V5B2As (I4/mcm) by PBEsol -> formation energy from the elements -0.76 eV per atom
Al2TaO5 (P-1) by r2SCAN -> volume 11.3 A^3/atom